Compound  Symmetry  Functional  Remark  Energy of mixing from ScLiHfSe4 and ScAgHfSe4 in the Imma structure [meV/atom]
AgHf2LiSc2Se8  Imm2  LAK  doubtful: it includes the strain energy of another functional's geometry  1.960